Calculated properties

DD-RSH-CAM predicts that the point defect Ag_{B} in h-boron nitride (remark: this charge state isn't settled) has a distance from the Ag atom to its nearest neighbour, N (charge -2) of 2.16 Å and a displacement of the Ag atom from the lattice site (charge -2) of 1.09 Å.

DFT-HSE06 predicts that the point defect Ag_{Ga} in GaN (gallium mononitride) has a distance from the Ag atom to its nearest neighbour, N (charge -2) of 2.21 Å and a displacement of the Ag atom from the lattice site (charge -2) of 0.12 Å.